{"compound": "ordered Mg0.25Zn0.75Se", "space_group": "P-43m", "system": "Sb incorporated on the Se sublattice (SbSe), alloy with ordered site occupancies", "method": "DFT (r2SCAN)", "remark": "this charge state isn't settled", "closest antimony–zinc distance, charge state +1 [Å]": 2.60, "Sb off-site displacement, q = +1 [Å]": 0.12}